Within CCSD(T)//ωB97X-D3(BJ), the Cl-loss channel forming WF₃Cl₂⁻ in DEA to gaseous WF₃Cl₃ (remark: not checked against measurements; a large triples correction) is found to have a reaction threshold energy from thermochemistry at 0 K of -0.45 eV. Within ωB97M-V//ωB97X-D3(BJ), the gas-phase dissociative electron attachment e⁻ + Nb(OEt)5 → Nb(OEt)4 + OEt⁻ (remark: not checked against measurements) is found to have a reaction threshold energy from thermochemistry at 0 K of 2.22 eV. Within r2SCAN-D4//ωB97X-D3(BJ), the gas-phase dissociative ionization e⁻ + SnMe3(SMe) → SnMe2(SMe)⁺ + CH3 + 2 e⁻ (remark: not checked against measurements) is found to have a reaction threshold energy from thermochemistry at 0 K of 8.95 eV. Within PBE0-D3(BJ)//ωB97X-D3(BJ), the gas-phase reaction e + SnF₂(OH)₂ → OH⁺ + SnF₂(OH) + 2e (remark: not checked against measurements) is found to have a reaction threshold energy from thermochemistry at 0 K of 16.48 eV.